Computed values

* Ti6Ga2O in Fm-3m, (110) face, 2 Ti termination above Ti2Ga2O: r²SCAN isotropic surface stress f (tensile positive) 1.0 N/m
* Li2Pd in P6/mmm, (10-10) face, Li termination above Pd: r²SCAN isotropic surface stress f (tensile positive) 1.3 N/m
* W3Al8 in C2/m, (401) face, W3Al8 termination above W3Al8: r²SCAN isotropic surface stress f (tensile positive) 1.6 N/m
* NaCl-type scandium antimonide, (110) face, a half-occupied layer of ScSb termination above ScSb: r2SCAN+rVV10 isotropic surface stress f (tensile positive) 0.8 N/m
* NbFeSb in F-43m, (100) surface, ending in half a plane of Fe over NbSb: r²SCAN isotropic surface stress f (tensile positive) 0.9 N/m
* InSb2Te4 in R-3m, (10-110) face, Te termination above Sb: r2SCAN+rVV10 isotropic surface stress f (tensile positive) 0.2 N/m
* HfZrN2 in R-3m, (10-11) surface, ending in half a plane of Hf over N: r²SCAN isotropic surface stress f (tensile positive) 0.6 N/m
* alpha-zirconium in P6_3/mmc, (0001) face, Zr termination above Zr: r²SCAN isotropic surface stress f (tensile positive) 1.1 N/m
* HgCd2Te2Se in Cmc21, (010) surface, ending in HgTe2Se over 2 Cd: r2SCAN+rVV10 isotropic surface stress f (tensile positive) 0.3 N/m
* Eu2BiS4 in Pnma, (001) surface, ending in S over S and Eu: r²SCAN isotropic surface stress f (tensile positive) 0.5 N/m
* Ti6Sn2N in P-3m1, (10-11) surface, ending in 2 Ti over TiSn: r²SCAN isotropic surface stress f (tensile positive) 0.2 N/m
* SrCu4SbP2 in P4/mmm, (102) face, Cu termination above P: r²SCAN isotropic surface stress f (tensile positive) 0.7 N/m